First-principles data

| crystal | case | functional | remark | bond length Cl-C (to the surface) [Å] | height above the adsorbate-free surface's top heavy atom [Å] |
|---|---|---|---|---|---|
| α-cristobalite SiO2(101) with 4.9 OCH3 per nm² | Cl atom (bonded to C of the surface) of reacted SiCl4 (split into Cl3Si (on O) and CH3Cl (with CH3 from the slab, with no bond to the surface)), coverage 0.61 per nm² | r²SCAN+rVV10 | other products may be lower | 1.79 | 1.0 |